crystal & space group & system & theory & remark & result & lab value \\
\hline
Ti3BeO & Cmcm & - & DFT (r2SCAN) & - & theoretical bandgap 0.00 eV & - \\
Fe₇As₁₇ & C2/m, No. 12 & (110) surface & DFT (r2SCAN) & - & E_surf 0.87 J/m2 & - \\
GaTi3N2 & P63/mmc & - & DFT (r2SCAN) & - & G-modulus 128 GPa; Young's modulus E 314 GPa & - \\
Ba2NiPdO5 & C2/m & - & r2SCAN+U & - & max. atomic moment 0.84 μB; net magnetization 0.00 T; min(E_non-FM) − EFM -34 meV per magnetic atom & - \\
Sr₂InAlO₅ & I4/mmm, No. 139 & - & DFT (r2SCAN) & - & ρ_calc 4.94 g/cm3; energy relative to competing phases 107 meV atom⁻¹; cohesion energy 5.37 eV atom⁻¹ & - \\
LiCdBi & P6₃mc, No. 186 & - & r2SCAN+D4 & - & E_f -0.29 eV atom⁻¹ & - \\
TbH₃ & Pm3̄n, No. 223 & element: H & DFT (r2SCAN) & in a cell of 16 atoms & decrease in cell volume on removing the least strongly bound H atom -0.8 Å3 & - \\
Li₅AsO & C2/c, No. 15 & - & r2SCAN+rVV10 & - & theoretical bandgap 1.86 eV & - \\
CaB₂C₂ & P4/mbm, No. 127 & - & r2SCAN+rVV10 & - & ρ_calc 2.69 g/cm3; energy relative to competing phases 23 meV atom⁻¹; cohesion energy 6.47 eV atom⁻¹; total density of states (TDOS) at EF 0.11 per eV per atom & - \\
Mn₃Al₅ & I4/mmm, No. 139 & (114) surface & DFT (r2SCAN) & - & E_surf 1.32 J/m2 & - \\
ScMoSbO₆ & P6̄m2, No. 187 & - & r2SCAN+rVV10 & - & ρ_calc 4.08 g/cm3; energy relative to competing phases 274 meV atom⁻¹; cohesion energy 5.54 eV atom⁻¹; total density of states (TDOS) at EF 0.00 per eV per atom & - \\
Ag₂MnCO₂F₆ & C2/m, No. 12 & - & DFT (r2SCAN) & - & mean atomic volume 13.2 Å^3/atom & - \\
Zn₂Ni₂O₅ & Cm, No. 8 & - & r2SCAN+U & - & ρ_calc 6.15 g/cm3; energy relative to competing phases 50 meV atom⁻¹; total density of states (TDOS) at EF 0.14 per eV per atom & - \\
Sr₂CaSi₂O₇ & P4̄2₁m, No. 113 & - & DFT (r2SCAN) & - & ρ_calc 3.50 g/cm3; energy relative to competing phases 40 meV atom⁻¹; cohesion energy 6.16 eV atom⁻¹ & - \\
LaSbTe3 & Pnma & - & r2SCAN+rVV10 & - & ρ_calc 6.33 g/cm3; energy relative to competing phases 78 meV atom⁻¹; cohesion energy 3.86 eV atom⁻¹ & - \\
La₂YB₃N₆ & P1̄, No. 2 & - & hybrid DFT (HSE06) & - & theoretical minimum direct band gap 3.38 eV & - \\
Li2YMn2Zr2N6H & Cm & (20-1) surface & DFT (r2SCAN) & - & E_surf 0.83 J/m2 & - \\
InWO & P1̄, No. 2 & - & r2SCAN+rVV10 & - & E_f -1.00 eV atom⁻¹ & - \\
HgGa₆SnAs₈ & F4̄3m, No. 216 & - & r2SCAN+rVV10 & - & net magnetization 0.00 μB/atom & - \\
Sr₅Fe₃F₁₉ & Cc, No. 9 & - & r2SCAN+U & - & mean atomic volume 13.9 Å^3/atom & - \\
LiCrTc₂O₆ & R3, No. 146 & - & r2SCAN+U & - & E_f -1.98 eV atom⁻¹ & - \\
Tb₃FeNi₂C₃ & Cccm, No. 66 & - & DFT (r2SCAN) & - & ρ_calc 8.22 g/cm3; total density of states (TDOS) at EF 0.208 per eV per atom & - \\
NaBaWMoO₆ & F4̄3m, No. 216 & - & r2SCAN+U & - & max. atomic moment 1.60 μB; net magnetization 0.00 T; min(E_non-FM) − EFM -98 meV per magnetic atom & - \\
AlPO₄ & P4̄3m, No. 215 & - & DD-r2SCANH & - & theoretical bandgap 9.09 eV & AlPO4 (phase not stated): optical gap = 8.1 eV \\
CaCu₂Co₂AuGe₂O₁₂ & Pnnn, No. 48 & - & hybrid DFT (HSE06) & - & theoretical bandgap 1.78 eV & - \\
Co₂As₂O₇ & P1, No. 1 & - & r2SCAN+U & - & net magnetization 0.00 μB/atom & - \\
NiWSiO₆ & Pna2₁, No. 33 & - & r2SCAN+U & the magnetic order is undecided & net magnetization 0.22 μB/atom & - \\
Ga₃Nb₃Sb₅O₁₇ & P1̄, No. 2 & NM calculation & r2SCAN+rVV10 & - & E_f -2.06 eV atom⁻¹ & - \\
In2Ge2S3 & P-3m1 & - & r2SCAN+rVV10 & - & E_f -0.35 eV atom⁻¹ & - \\
PdZrF₈ & P2₁/c, No. 14 & - & r2SCAN+rVV10 & - & E_f -2.71 eV atom⁻¹ & - \\
AlVO4 & F-43m & - & hybrid DFT (HSE06) & - & E_f -2.74 eV atom⁻¹ & - \\
MgMn₃Ni₃Rh & R3̄m, No. 166 & - & DFT (r2SCAN) & - & max. atomic moment 3.74 μB; net magnetization 1.57 T; absolute spin polarisation at the Fermi level 89 %; min(E_non-FM) − EFM 87 meV per magnetic atom & - \\